Calculated properties

## TaNbSnO$_6$ (space group Cm)
HSE results
remark: doubtful: the cell and its end members may not have kept one structure
E$_{mix}$ (ref. Ta$_2$SnO$_6$ and Nb$_2$SnO$_6$, both C2/m): -7.808 meV atom⁻¹